Computed values

Cs2PtHgBr6 (space group I4/mmm); DFT-PBEsol; B0 17 GPa
Fe5Rh (space group C2/m); DFT-PBEsol; B0 192 GPa
Sr4Ni8GaSiGe2 (space group Pm); PET-OMat-S (machine-learned potential); B0 61 GPa
CsRu2As2 (space group I4/mmm); SevenNet-0 (machine-learned potential); B0 37 GPa
Rb2InGaAs2O (space group Cm); MACE-MPA-0+D3(BJ) (machine-learned potential); B0 34 GPa
HgGaSbTe (space group R3m); PET-OMAD-S (machine-learned potential); B0 43 GPa
CuInCl4 (space group I-4); DFT-PBEsol; B0 6 GPa
cobalt metaborate (space group C2/c); MACE-MPA-0 (machine-learned potential) (remark: not the ground state); B0 164 GPa
ScNiGa2 (space group Cmcm); DFT-PBEsol; B0 120 GPa
Al2SiTe (space group I-42d); DFT-PBEsol; B0 57 GPa
CsRbAg6Te4 (space group C2/m); MACE-MPA-0 (machine-learned potential); B0 12 GPa
HfTiIr4Ga2 (space group Cmmm); DFT (r2SCAN); B0 244 GPa